Calculated properties

r2SCAN meta-GGA gives CdZn3S4 (space group No. 160) a volume of 20.9 Å3/atom.

r2SCAN meta-GGA gives Mg2LaSc3Zr2O2 (space group No. 69) an average distance between La and its 2 nearest neighbours of 2.597 Å.

r²SCAN+D3(BJ) gives NaRbAu2 (space group No. 123) an enthalpy of formation of -0.26 eV per atom.

DFT (PBEsol) gives Be4Te3O (space group No. 215) (remark: without LO-TO splitting) a highest-frequency Γ mode without LO–TO splitting of 562 1/cm.

r2SCAN meta-GGA predicts that Ge2LaNbO6 (space group No. 146) (remark: doubtful: it includes the strain energy of another functional's geometry) has an enthalpy of formation of -2.30 eV per atom.

SevenNet-0 (machine-learned potential) predicts that Nb8AsP7 (space group No. 35) (at 12 GPa) has a volume of 15.5 Å3/atom.

MACE-MPA-0 (machine-learned potential) gives Rb2Li2MgZnSe4 (space group No. 21) an enthalpy of formation of -1.19 eV per atom.

SevenNet-0 (machine-learned potential) predicts that In5P2As3 (space group No. 5) has a VRH shear modulus G of 20.09 GPa, a Hill Young's modulus EH of 52.76 GPa, a Poisson's ratio (Hill) of 0.314, a theoretical Vickers hardness (Hv, empirical model) of 3.033 GPa, a vL (polycrystal) of 3.812 km s⁻¹ and a polycrystalline shear wave velocity of 1.987 km s⁻¹.

HSE06+BSE gives K3HF2 (space group Immm) a ground-state direct-exciton binding energy of 1.937 eV, an energy of the first bright exciton of 4.048 eV and an index of refraction n at a wavelength of 589 nm accounting for electron-hole attraction of 1.638.

r2SCAN meta-GGA predicts that GeSb2Se2Te2 (space group R-3m) (+2% biaxial strain in the (10-10) plane, other dimensions held) has a mean NN distance of 2.913 Å, a shortest Se–neighbor distance in the first coordination shell of 2.823 Å and a first-shell Se bond distance (max.) of 3.187 Å.

MS-B86bl gives HfSn3Zr4N2 (space group No. 69) a volume of 19.4 Å3/atom.

r²SCAN+D3(BJ) gives ZrSn2S4Se2 (space group No. 156) (-3% uniaxial strain along [11-20]) an average strain perpendicular to the loading direction of 0.699 %.

DD-r²SCANH gives N2S3O (space group No. 9) a calculated band gap of 4.20 eV.

rVV10 gives W2Se2STe (space group Cm) a conduction-band effective mass of 0.46 mₑ.

DFT-LDA predicts that YCuOSe (space group P4/nmm) (at 7.5 GPa) has a volume of 14.4 Å3/atom.

CAM-B3LYP gives RuBiSe (space group P21/c) a calculated band gap of 3.61 eV.

r²SCANh predicts that Sr2MnZnO2Se2 (space group No. 8) has a calculated band gap of 2.73 eV.

DFT-LDA predicts that LaY (space group P4/mmm) has a calculated band gap of 0.00 eV. In experiments on LaY (phase not stated), the band gap is 0 eV (a metal, no gap).

HSE06 hybrid DFT gives Ga2Se2S (space group No. 8) an enthalpy of formation of -0.72 eV per atom.

HSE06 hybrid DFT gives NaIn2BiI6 (space group No. 146) an a of 8.503 Å, a unit-cell parameter c of 21.53 Å, a D_calc of 4.520 g/cc and a mean NN distance of 3.177 Å.

DFT (PBEsol) gives ScSn2TaO6 (space group No. 38) a directionally averaged hole effective mass (harmonic mean) of 0.548 mₑ, a VRH shear modulus G of 42.25 GPa, a Hill Young's modulus EH of 112.5 GPa, a Poisson's ratio (Hill) of 0.332 and a vL (polycrystal) of 4.953 km s⁻¹.

HSE06 hybrid DFT gives NaBiZr2O6 (space group Imm2) a calculated smallest valence-to-conduction band gap at the same k-point of 4.479 eV.

HSE06 hybrid DFT predicts that SrLaIr4 (space group No. 216) has a density of electronic states g(E) within roughly 0.2 eV on either side of the Fermi level of 0.767 states/eV per atom.

optB86b-vdW gives ZnFeSb (space group No. 129) (remark: doubtful: it includes the strain energy of another functional's geometry) an enthalpy of formation of 0.00 eV per atom.